DFT results

According to DFT-PBEsol, a periodic (001) heterostructure of alternating SrTiO3 and BaZrO3 perovskite layers (repeating sequence of 2 then 2 cation planes, unstressed cell) (remark: not checked against measurements) has an excess energy over a mechanical mixture of 0.5 perovskite SrTiO3 and 0.5 perovskite BaZrO3 of 115.9 meV per formula unit.